Calculated properties

r²SCAN gives Ca2FeCo3Si2P2 [C2] (+1.2% biaxial strain parallel to (001)) (remark: without LO-TO splitting) a highest optical phonon frequency at Γ of 406 1/cm.
r²SCAN gives Sr2Y2O5 [C2/m] a softest optical mode frequency at q = 0 (negative if unstable) of 107.1 1/cm.